Q: What does DFT-r2SCAN give for tetragonal Y₄ZrAg₅ (P4/mmm)?
A: The 4d-projected electron count per Y site in the occupied bands is 2.1, the occupied Y 4d band centre relative to E_F is -1.89 eV, the 4d-projected electron count per Zr site in the occupied bands is 3.1, the occupied Zr 4d band centre relative to E_F is -1.57 eV, the 4d-projected electron count per Ag site in the occupied bands is 9.7 and the occupied Ag 4d band centre relative to E_F is -5.23 eV.

Q: What does DFT-r2SCAN give for orthorhombic PuSi (Pnma)?
A: The 6d-projected electron count per Pu site in the occupied bands is 2.3, the occupied Pu 6d band centre relative to E_F is -2.73 eV, the 5f-projected electron count per Pu site in the occupied bands is 5.4, the occupied Pu 5f band centre relative to E_F is -1.11 eV, the 3p-projected electron count per Si site in the occupied bands is 2.6 and the occupied Si 3p band centre relative to E_F is -2.99 eV.

Task: estimate the r²SCAN+rVV10 result for monoclinic Ba₃AsP (P2₁/c).
Answer: 5p-projected electron count per Ba site in the occupied bands 6.0, occupied Ba 5p band centre relative to the VBM -13.58 eV, 4s-projected electron count per As site in the occupied bands 1.8, occupied As 4s band centre relative to the VBM -8.96 eV, 4p-projected electron count per As site in the occupied bands 5.0 and occupied As 4p band centre relative to the VBM -1.03 eV

Q: What does DFT-r2SCAN give for monoclinic Ti₃TaMn (C2/m)?
A: The 3d-projected electron count per Ti site in the occupied bands is 2.9, the occupied Ti 3d band centre relative to E_F is -1.48 eV, the 5d-projected electron count per Ta site in the occupied bands is 4.1, the occupied Ta 5d band centre relative to E_F is -1.96 eV, the 3d-projected electron count per Mn site in the occupied bands is 6.0 and the occupied Mn 3d band centre relative to E_F is -1.56 eV.

Task: estimate the DFT-r2SCAN result for orthorhombic Mg₅Pd₂Pt (Pbam).
Answer: 4d-projected electron count per Pd site in the occupied bands 9.7, occupied Pd 4d band centre relative to E_F -3.09 eV, 5d-projected electron count per Pt site in the occupied bands 9.5 and occupied Pt 5d band centre relative to E_F -3.41 eV

Task: estimate the DFT-r2SCAN result for trigonal PdCuSn₂ (P3̄m1).
Answer: 4d-projected electron count per Pd site in the occupied bands 9.3, occupied Pd 4d band centre relative to E_F -3.60 eV, 3d-projected electron count per Cu site in the occupied bands 9.7, occupied Cu 3d band centre relative to E_F -3.46 eV, 5s-projected electron count per Sn site in the occupied bands 1.5 and occupied Sn 5s band centre relative to E_F -7.30 eV

Q: What does DFT-r2SCAN give for orthorhombic BaCu₄Ge₂ (Cmmm)?
A: The 4p-projected electron count per Ge site in the occupied bands is 3.6 and the occupied Ge 4p band centre relative to E_F is -2.71 eV.

Q: What does DFT-r2SCAN give for Ag2BiSbSe4 (Imma)?
A: The 4d-projected electron count per Ag site in the occupied bands is 9.9, the occupied Ag 4d band centre relative to the VBM is -3.85 eV, the 6s-projected electron count per Bi site in the occupied bands is 2.0, the occupied Bi 6s band centre relative to the VBM is -10.87 eV, the 6p-projected electron count per Bi site in the occupied bands is 2.3 and the 5s-projected electron count per Sb site in the occupied bands is 2.0.

Q: What does DFT-r2SCAN give for rhombohedral Y₄Mg₃Al (R3̄m)?
A: The 4d-projected electron count per Y site in the occupied bands is 2.4, the occupied Y 4d band centre relative to E_F is -1.21 eV, the 3p-projected electron count per Al site in the occupied bands is 2.7 and the occupied Al 3p band centre relative to E_F is -1.69 eV.

Task: estimate the DFT-r2SCAN result for tetragonal ordered Ba₁.₅Sr₀.₅AmIrO₆ (P4̄).
Answer: 5p-projected electron count per Ba site in the occupied bands 5.9, occupied Ba 5p band centre relative to E_F -12.48 eV, 6d-projected electron count per Am site in the occupied bands 1.5, occupied Am 6d band centre relative to E_F -4.27 eV, 5f-projected electron count per Am site in the occupied bands 6.1 and occupied Am 5f band centre relative to E_F -1.46 eV

Q: What does DFT-r2SCAN give for trigonal K₃HoV₂O₈ (P3̄m1)?
A: The 3p-projected electron count per K site in the occupied bands is 6.0, the occupied K 3p band centre relative to the VBM is -11.40 eV, the 5d-projected electron count per Ho site in the occupied bands is 1.2, the occupied Ho 5d band centre relative to the VBM is -2.55 eV, the 3d-projected electron count per V site in the occupied bands is 3.0 and the occupied V 3d band centre relative to the VBM is -2.76 eV.

Task: estimate the DFT-r2SCAN result for orthorhombic Sr₂CuSbS₅ (Cmc2₁).
Answer: 3d-projected electron count per Cu site in the occupied bands 9.6, occupied Cu 3d band centre relative to the VBM -2.20 eV, 5s-projected electron count per Sb site in the occupied bands 1.6, occupied Sb 5s band centre relative to the VBM -10.10 eV, 5p-projected electron count per Sb site in the occupied bands 2.4 and 3p-projected electron count per S site in the occupied bands 4.9

Q: What does r²SCAN+rVV10 give for orthorhombic CsCaInSe₃ (Cmcm)?
A: The 5p-projected electron count per Cs site in the occupied bands is 6.0, the occupied Cs 5p band centre relative to the VBM is -7.91 eV, the 5s-projected electron count per In site in the occupied bands is 1.0, the occupied In 5s band centre relative to the VBM is -5.82 eV, the 5p-projected electron count per In site in the occupied bands is 1.7 and the 4p-projected electron count per Se site in the occupied bands is 5.0.

Task: estimate the DFT-r2SCAN result for orthorhombic Sc₂Pd₅Ge (Pbam).
Answer: 4p-projected electron count per Ge site in the occupied bands 3.0 and occupied Ge 4p band centre relative to E_F -4.09 eV

Task: estimate the DFT-r2SCAN result for trigonal ordered Ba₀.₅Ca₀.₅AuAl (P3̄m1).
Answer: 5p-projected electron count per Ba site in the occupied bands 6.0, occupied Ba 5p band centre relative to E_F -13.86 eV, 5d-projected electron count per Au site in the occupied bands 9.7, occupied Au 5d band centre relative to E_F -4.86 eV, 3p-projected electron count per Al site in the occupied bands 2.7 and occupied Al 3p band centre relative to E_F -2.08 eV

Task: estimate the DFT-r2SCAN result for orthorhombic LaAgO₃ (Pbcm).
Answer: 2p-projected electron count per O site in the occupied bands 4.8 and occupied O 2p band centre relative to the VBM -1.83 eV

Q: What does r²SCAN+rVV10 give for monoclinic Cs₆H₂BrF₃ (C2/m)?
A: The 2p-projected electron count per F site in the occupied bands is 5.9 and the occupied F 2p band centre relative to the VBM is -3.04 eV.

Q: What does r²SCAN+rVV10 give for orthorhombic (NH₄)₂C₂O₄·H₂O (P2₁2₁2)?
A: The 2p-projected electron count per N site in the occupied bands is 4.3 and the occupied N 2p band centre relative to the VBM is -6.77 eV.

Q: What does DFT-r2SCAN give for hexagonal DyNiAl (P6̄2m)?
A: The 5d-projected electron count per Dy site in the occupied bands is 2.3, the occupied Dy 5d band centre relative to E_F is -2.28 eV, the 3d-projected electron count per Ni site in the occupied bands is 8.9, the occupied Ni 3d band centre relative to E_F is -1.96 eV, the 3p-projected electron count per Al site in the occupied bands is 2.3 and the occupied Al 3p band centre relative to E_F is -2.68 eV.

Q: What does DFT-r2SCAN give for monoclinic La₂MgGe₆ (C2/m)?
A: The 5d-projected electron count per La site in the occupied bands is 2.2, the occupied La 5d band centre relative to E_F is -2.67 eV, the 4f-projected electron count per La site in the occupied bands is 0.2, the occupied La 4f band centre relative to E_F is -1.59 eV, the 4s-projected electron count per Ge site in the occupied bands is 1.4 and the occupied Ge 4s band centre relative to E_F is -8.65 eV.

Q: What does r²SCAN+rVV10 give for K2InCl3 (Pmmn)?
A: The 3p-projected electron count per K site in the occupied bands is 6.0, the occupied K 3p band centre relative to the VBM is -12.98 eV, the 5s-projected electron count per In site in the occupied bands is 1.8, the occupied In 5s band centre relative to the VBM is -2.37 eV, the 5p-projected electron count per In site in the occupied bands is 0.9 and the 3p-projected electron count per Cl site in the occupied bands is 5.7.

Task: estimate the r²SCAN+rVV10 result for ScPTe (Pmm2).
Answer: 5p-projected electron count per Te site in the occupied bands 4.5 and occupied Te 5p band centre relative to E_F -2.11 eV

Task: estimate the r²SCAN+U result for monoclinic Ac₂CoRhO₆ (P2₁/c).
Answer: 5f-projected electron count per Ac site in the occupied bands 0.4, occupied Ac 5f band centre relative to E_F -3.36 eV, 2p-projected electron count per O site in the occupied bands 4.8 and occupied O 2p band centre relative to E_F -3.31 eV

Task: estimate the DFT-r2SCAN result for cubic RhSbF₆ (Fm3̄m).
Answer: 4d-projected electron count per Rh site in the occupied bands 7.1, occupied Rh 4d band centre relative to the VBM -1.41 eV, 5s-projected electron count per Sb site in the occupied bands 1.7, occupied Sb 5s band centre relative to the VBM -5.67 eV, 5p-projected electron count per Sb site in the occupied bands 0.9 and occupied Sb 5p band centre relative to the VBM -6.31 eV

Q: What does DFT-r2SCAN give for CrAu14Zn (Amm2)?
A: The 3d-projected electron count per Cr site in the occupied bands is 5.0, the occupied Cr 3d band centre relative to E_F is -1.66 eV, the 5d-projected electron count per Au site in the occupied bands is 9.8, the occupied Au 5d band centre relative to E_F is -4.41 eV, the 3d-projected electron count per Zn site in the occupied bands is 10 and the occupied Zn 3d band centre relative to E_F is -7.71 eV.

Q: What does r²SCAN+rVV10 give for cubic Rb₄Cd₃SnCl₁₂ (Im3̄m)?
A: The 5p-projected electron count per Sn site in the occupied bands is 1.4, the 3p-projected electron count per Cl site in the occupied bands is 5.7 and the occupied Cl 3p band centre relative to the VBM is -3.04 eV.

Q: What does r²SCAN+rVV10 give for orthorhombic Rb₂PdMoS₄ (Fddd)?
A: The 4p-projected electron count per Rb site in the occupied bands is 6.0, the occupied Rb 4p band centre relative to the VBM is -11.31 eV, the 4d-projected electron count per Pd site in the occupied bands is 9.1, the occupied Pd 4d band centre relative to the VBM is -2.70 eV, the 4d-projected electron count per Mo site in the occupied bands is 5.0 and the 3p-projected electron count per S site in the occupied bands is 4.6.

Task: estimate the DFT-r2SCAN result for cubic VRuRhZn (F4̄3m).
Answer: 3d-projected electron count per V site in the occupied bands 3.8, occupied V 3d band centre relative to E_F -2.93 eV, 4d-projected electron count per Ru site in the occupied bands 7.6, occupied Ru 4d band centre relative to E_F -2.89 eV, 4d-projected electron count per Rh site in the occupied bands 8.4 and occupied Rh 4d band centre relative to E_F -3.49 eV

Q: What does DFT-r2SCAN give for Pt2AsTe (P-6m2)?
A: The 5d-projected electron count per Pt site in the occupied bands is 8.9, the occupied Pt 5d band centre relative to E_F is -3.65 eV, the 4s-projected electron count per As site in the occupied bands is 1.8, the occupied As 4s band centre relative to E_F is -11.21 eV, the 4p-projected electron count per As site in the occupied bands is 3.3 and the occupied As 4p band centre relative to E_F is -4.24 eV.

Task: estimate the r²SCAN+rVV10 result for monoclinic Sr₂Pd₃Bi₂ (C2/m).
Answer: 4d-projected electron count per Pd site in the occupied bands 9.5, occupied Pd 4d band centre relative to E_F -2.65 eV, 6s-projected electron count per Bi site in the occupied bands 1.8, occupied Bi 6s band centre relative to E_F -11.22 eV, 6p-projected electron count per Bi site in the occupied bands 3.8 and occupied Bi 6p band centre relative to E_F -2.85 eV

Q: What does DFT-r2SCAN give for tetragonal Sr₂Cu₄InGe₃ (P4̄m2)?
A: The 3d-projected electron count per Cu site in the occupied bands is 9.7, the occupied Cu 3d band centre relative to E_F is -3.20 eV, the 5s-projected electron count per In site in the occupied bands is 1.3, the occupied In 5s band centre relative to E_F is -5.60 eV, the 5p-projected electron count per In site in the occupied bands is 2.4 and the occupied In 5p band centre relative to E_F is -3.01 eV.

Task: estimate the DFT-r2SCAN result for monoclinic Zr₄Fe₂Al₅ (P2/m).
Answer: 4d-projected electron count per Zr site in the occupied bands 3.2, occupied Zr 4d band centre relative to E_F -2.01 eV, 3d-projected electron count per Fe site in the occupied bands 6.8, occupied Fe 3d band centre relative to E_F -2.32 eV, 3p-projected electron count per Al site in the occupied bands 2.2 and occupied Al 3p band centre relative to E_F -2.64 eV